First-principles data

At the r2SCAN level, Li9Ge4 (P63/mmc) (remark: doubtful: it includes the strain energy of another functional's geometry) shows a formation enthalpy of -0.37 eV per atom. According to HSE06, PbGePBr (Pmn2_1, orthorhombic) has a calculated band gap of 0.92 eV.